First-principles data

r2SCAN+rVV10 gives a free-standing (100) film of 7 cation layers cut from antipolar orthorhombic (Pbca) HfO2 (indexed on a 10.0 × 5.2 × 5.0 Å cell, bare) (remark: not checked against measurements) an effective coordination number CN_eff for cation plane 7, starting from the termination with the higher vacuum level of 4.9.